Calculated properties

compound & space group & case & theory & remark & result \\
\hline
ordered BeGeP₁.₅Sb₀.₅ & C2 & - & revPBE0 & - & calculated E_gap 1.73 eV \\
Zn2Cr3GaSe8 & R-3m & neutral Ga interstitial, 28-atom cell, from the pure elements & DFT-PBEsol & not the ground state & formation energy E_f 1.44 eV \\